First-principles data

Task: estimate the Hartree-Fock result for trigonal ZnHgMgSe3 (space group P3m1).
Answer: calculated band gap 7.0 eV

Task: estimate the HSE06+D3(BJ) result for monoclinic SiSe2F5 (space group C2/m) (under +0.75% shear between [100] and [010]).
Answer: calculated band gap 0.0 eV

Q: What does WC give for orthorhombic In3Nb2HfTi6 (space group Cmmm)?
A: The calculated band gap is 0.0 eV.

Q: What does DFT-LDA give for rock-salt PbSe (space group Fm-3m) (remark: doubtful: the gap is so narrow that the bands may be crossed or inverted)?
A: The calculated band gap is 0.0 eV.
When PbSe (Fm-3m) is measured, the band gap is 0.26 eV (rocksalt, direct).